Crystal & Case & Method & Remark & Si–Cl distance between the reacting atoms in the transition state [Å] & Mo–O distance between the reacting atoms in the transition state [Å] & Si–O distance between the reacting atoms in the transition state [Å] & Mo–Cl distance between the reacting atoms in the transition state [Å] \\
\hline
a-SiO2 slab with 4.1 surface OH per nm² & reaction O-[C5H15N2Si]* + MoCl5 → O-MoCl4* + [C5H15N2Si]Cl at a full inhibitor layer of tris(dimethylamino)(methyl)silane (bound by SiMe(NMe2)3 + H* → SiC5H15N2* + C2H7N; 1.4 per nm²), 1.45 nm² of surface per supercell & r2SCAN+rVV10 & one patch of a glass that a learned potential made; the slab has a lower form & 2.23 & 2.16 & 2.18 & 2.48 \\